Computed values

1. bare rhodium (111) substrate, band of the antisymmetric C-H stretch of CH3 bonded to C (one mode per cell) at the reacting site before the step Et* + H* → C2H6 (earlier: C2H6 dissociates at a bond to H), 1.0 nm² cell: r²SCAN+rVV10 (remark: not checked against measurements) surface-normal component of the infrared intensity per cell 0.2 km/mol
2. clean GaN(10-10) slab, surface Ga atom (bonded to 3 N, and to C of the adsorbate; 0.1 Å above the adsorbate-free surface's top heavy atom) beside intact adsorbed Pt(MeCp)Me3, coverage 1.01 per nm²: r²SCAN ΔSCF on r²SCAN+rVV10 geometries (remark: its lab check passed, but had no case like this; partly dissociated, with a bond stretched by over 18%; its calibration, in a metal, may not carry over; at best metastable, as a reacted form is lower) E$_{B}$(Ga 2p3/2) (adsorbate-free surface E$_{vac}$ = 0, calibrated to one experimental line) 1121.37 eV
3. amorphous phase of In-Ga-Zn-O with 1:2:1 cation stoichiometry, O atom (bonded to 3 Ga and 1 Zn; to 3 Ga without the defect; 3.24 Å from the defect) at an O vacancy (charge 0; the missing O was bonded to 1 In and 2 Ga; nearest metals Ga at 1.6 Å, In at 1.9 Å, Ga at 2.4 Å, Zn at 2.8 Å and In at 3.6 Å): HSE06 on r²SCAN geometries (remark: such values missed their lab check; a learned potential made the glass) ¹⁷O NMR quadrupolar coupling parameter C_Q 4.92 MHz
4. interstitial Mo in amorphous Ge$_{2}$As$_{3}$Se$_{5}$, charge +1, mean over cells: DFT-r2SCAN (remark: a learned potential made the glass; the guest binds to a flaw of the glass in some cells) Bader atomic charge of Mo at the migration starting point 1.09 e, net spin moment at the initial site of the migration path 2 μ_B, shortest interatomic distance to Mo in the initial state of migration 2.53 Å, strain energy of the glass in the initial state of migration 2.49 eV
5. tetragonal moly disilicide (MoSi$_{2}$) (I4/mmm), S diffusing interstitially: RPBE on rescaled r²SCAN geometries (remark: not checked against measurements) classical (001) in-plane migration barrier (no ZPE) 0.92 eV, diffusion barrier in the (001) plane with r2SCAN zero-point correction 0.91 eV
6. reaction Ni(CH2CHCH2)(Cp)* → Ni(CH2CHCH2)* + (Cp)* on Al/Ni-terminated NiAl(110) precovered with 12.8 Al per nm², 0.94 nm² cell: rev-vdW-DF2 (remark: this method puts whole depositions too far uphill; the surface itself rearranges) Δ$_{r}$E for separately adsorbed species -1.07 eV
7. surface step chd* → cyclo[CH$_{2}$CHCHCHCHCH]* + H* on the Mo(110) surface carrying 2.7 preadsorbed CH$_{2}$CHCH$_{2}$ per nm², 1.12 nm² cell, chd: 1,3-cyclohexadiene: harmonic transition-state theory on rev-vdW-DF2 (remark: this method missed its lab check on clean surfaces' barriers; the layer rearranges into a higher form than its reference, and a lower one may exist; any barrier to entering the layer is left out; may be too fast, as any rise to the separated fragments isn't counted) log10 of the probability of reaction per impinging gas molecule at 300 °C, provided the layer does not block it 0.0
8. tetragonal tungsten silicide (WSi$_{2}$) (I4/mmm), vacancy-assisted Ge migration, on Si's site, paired with a vacancy of Si: RPBE on r²SCAN geometries (remark: the same calculation in r2SCAN missed its lab check; may not be converged with the cell's size) activation energy of diffusion at a fixed vacancy concentration 0.54 eV
9. nitrogen vacancy near the Al$_{2}$O$_{3}$/Al$_{0.25}$Ga$_{0.75}$N(0001) interface, 3.5 Å into the Al0.25Ga0.75N from interface 2, the N face, (000-1), of Al0.25Ga0.75N against Al2O3, at a site bonded to 4 Ga: TASK (remark: one site in one model; a metastable level in HSE06; not converged with the cell's size; the same calculation in HSE06 missed its lab check) energy of the +3/+2 transition level relative to the valence-band edge of Al$_{0.25}$Ga$_{0.75}$N 0.61 eV
10. amorphous SiO2 with 4.1 OH per nm², reaction O-H* + O-Al(OMe)2* → (O)2Al(OMe)* + MeOH (later ligand exchange; following O-H* + Al(OMe)3 → O-Al(OMe)2* + MeOH; the grafted Al is bonded to one O and one OH of the surface), 1.45 nm² cell: r²SCAN+rVV10 (remark: this method missed its lab check on barriers; one patch of a glass that a learned potential made) activation energy 0.11 eV, reverse barrier from the adsorbed products 0.23 eV, overall kinetic barrier (largest E$_{later}$ − E$_{earlier}$ over all pairs of states, counting desorption) 1.78 eV
11. hydroxylated β-Ga$_{2}$O$_{3}$(010) surface with 5.8 terminal and 5.8 bridging OH groups per nm², O atom (in CH3O3S; bonded to S, and to Ga of the surface) of the adsorbed product of the step OH* + MeSO3H → O3SMe* + H2O, coverage 0.73 per nm²: r²SCAN+rVV10 (remark: the product may have lower forms) O–S bond length 1.51 Å, r(O_ads–Ga_surf) 1.93 Å, height h above the top non-H atom of the adsorbate-free slab -0.2 Å
12. Ru (P63/mmc), Al-Cl pair (Al on Ru's site and Cl off-centre on a vacant Ru site), 96-site supercell: PBEsol on rescaled r²SCAN geometries (remark: the same calculation in r2SCAN missed its lab check on indium's pairs in Cu and Ag; may include binding to the vacancy beside Cl; the interaction reaches far, so further shells and periodic images may matter) binding energy of the lowest-energy configuration found (positive = attractive) 0.273 eV
13. AlN(10-10) slab whose top Al atoms each carry one NH$_{2}$ and whose top N atoms each carry one H, reaction N-H* + Si2Cl6 → N-Si(SiCl3)Cl2* + HCl (first ligand exchange; SiCl3 = trichlorosilyl), 0.93 nm² cell: HSE06-D3(BJ)//r²SCAN+rVV10 calculated electronic gap of the thin slab model with its surface states prior to the reaction step 4.89 eV, vacuum-referenced highest occupied level of the unreacted slab -5.95 eV, slab LUMO energy relative to vacuum before the reaction step -1.06 eV, calculated E$_{LUMO}$ − E$_{HOMO}$ of the thin slab after the step (surface states counted, any volatile product removed) 4.87 eV, vacuum-referenced highest occupied level of the reacted slab once any volatile product has desorbed -6.66 eV, slab ε$_{LUMO}$ referenced to the vacuum level (after the step, any evolved gas removed) -1.79 eV
14. bare (0001) β-Si$_{3}$N$_{4}$, C atom (in CHO; bonded to H and O, and to N of the surface) of reacted HCOOH (split into OH (on Si) and CHO (on N and Si)), coverage 0.67 per nm²: HSE06 ΔSCF on r²SCAN+rVV10 geometries (remark: its lab check passed, but had no case like this; the surface is metastable, as it has a lower form; other products may be lower; less sure, as electrons probably drifted into a level that the hole pulls down) E$_{B}$(C 1s) (adsorbate-free surface E$_{vac}$ = 0, calibrated to one experimental line) 294.18 eV
15. a shorted capacitor of polar (Pca21) Hf0.5Zr0.5O2 (001) between Mo(110) electrodes, 8 cation planes thick, ordered alloy, bcc Mo strained to fit the film, abrupt single-domain model, polarization counted from cubic fluorite, with Nb in place of the metal of the electrode's first plane at its top interface, polarized toward the top interface: TASK on r²SCAN+rVV10 geometries (remark: the same calculation in HSE06 missed its lab check) electron Schottky barrier height with polarization pointing away from the interface 1.86 eV, electron barrier height for polarization directed toward the interface 1.43 eV, hole SBH at the interface on the tail side of the polarization vector 3.48 eV, hole barrier Φ$_{h}$ at the interface with positive bound polarization charge 3.92 eV
16. adsorbed CH$_{3}$OH on ZrSi$_{2}$(021) (axes c < a < b) with Si termination: rev-vdW-DF2 (remark: this method missed its lab check) ΔE$_{ads}$ (negative for stable adsorption) -0.74 eV, E$_{f}$ [CH$_{4}$(g)/H$_{2}$O(g)/H$_{2}$(g) reference] 0.43 eV